Simulation summary

Within PET-MAD-S 1.6 (machine-learned potential), Hf3Pd2In3 (P-62m) is found to have a mean atomic volume of 20 Å³ per atom. Within HSE06, Mg2Nb2O7 (C2/m) (remark: doubtful: it includes the strain energy of another functional's geometry) is found to have a formation energy from the elements of -2.9 eV per atom.